Simulation summary

compound, symmetry, theory, 450 nm reflectance [%], 550 nm reflectance [%], 633 nm reflectance [%], 650 nm reflectance [%]
Zr6SiTe2, "P-62m, no. 189", r2SCAN, 42, 61, 64, 63
NiPd2Zn4, "I4/mmm, no. 139", r2SCAN, 49, 65, 68, 69
LaCrAs2, "R-3m, no. 166", r2SCAN, 44, 45, 46, 46
TaWO6, "Fm-3m, no. 225", r2SCAN, 26, 17, 13, 13